DFT results

compound; symmetry; case; functional; remark; result
VIn3O6; R3; -; r2SCAN meta-GGA; -; enthalpy of formation -2.03 eV atom⁻¹
MnNiCd6; P4/mmm; -; DFT (PBEsol); -; "DOS within ~0.4 eV of EF 0.441 states/eV per atom; spin polarisation in the vicinity of the Fermi level -21.00 %; maximum local spin moment 3.640 Bohr magnetons"
Ge6SSeTe4; Pm; Cu substituting for Ge (next to 1 S and 5 Te), 1 in 24; DFT-LDA; doubtful: it includes the strain energy of another functional's geometry; substitution energy 0.39 eV
ZnIn8; -; (100)-oriented film, roughly 10 Å in thickness, a {110} face of the cubic parent, outermost indium substituted with aluminum; r2SCAN meta-GGA; -; vacuum work function 3.95 eV